{"compound": "Ti₄BN₂ (001) surface", "space_group": "Cmcm", "method": "r2SCAN", "work function [eV]": 3.90}